| compound | space group | system | method | result |
|---|---|---|---|---|
| Ga3AlN4 | Cm, #8 | under biaxial strain of +2% in the (001) plane | GFN1-xTB (tight binding) | strain-induced change in total energy 5.352 meV per atom; avg. in-plane stress (+ = tension) 3.284 GPa |
| Ti3Se2O4 | C2, #5 | - | DFT (PBE) | average volume per atom 25.3 Å³ per atom |